Crystal & Space group & Method & Result \\
\hline
cubic boron monoarsenide & - & r2SCAN+rVV10 & net moment 0.00 μB per atom \\
NiCuSe$_{2}$ & P$\bar{3}$m1, trigonal & DFT (r2SCAN) & volume 16.4 Å³ per atom \\
Zn$_{3}$SiAs$_{2}$Se$_{2}$ & P$\bar{4}$m2, tetragonal & DFT (r2SCAN) & density 5.00 g/cm³; energy above competing phases 29 meV/atom; cohesive energy 3.02 eV/atom \\
chalcopyrite BeGeN$_{2}$ & - & DFT (r2SCAN) & density 4.95 g/cm³; energy above competing phases -158 meV/atom; cohesive energy 5.07 eV/atom \\